First-principles data

PET-OMat-S (machine-learned potential) gives ZrMoSi in Fmmm a lowest optical phonon at the zone centre (negative if imaginary) of 127.6 cm⁻¹.
PET-OMat-S (machine-learned potential) predicts that Sn₂GeSeTe₂ in P3m1 has a lowest optical phonon at the zone centre (negative if imaginary) of 43.39 cm⁻¹.